Calculated properties

Crystal & Symmetry & System & Functional & Remark & Substitution energy [eV] \\
\hline
InAl$_2$GaO$_6$ & R3 & substitutional tin impurity at the indium site (Sn$_{In}$), 1 in 4 & GGA-PBE & - & 1.53 \\
ordered Sn$_{0.5}$Ge$_{0.5}$O$_2$ & Cmmm & substitutional indium impurity at the tin site (In$_{Sn}$), 1 in 4 & GGA-PBEsol & - & 2.32 \\
α-Al2O3 & R-3c & N substituting for O, 1 in 24 & GGA-PBE & doubtful: it includes the strain energy of another functional's geometry & 5.21 \\
GeBi$_2$Sb$_2$Te$_7$ & P3m1 & substitutional indium impurity at the antimony site (In$_{Sb}$) (site 1 of 2), 1 in 6 & DFT-LDA & doubtful: it includes the strain energy of another functional's geometry & -0.20 \\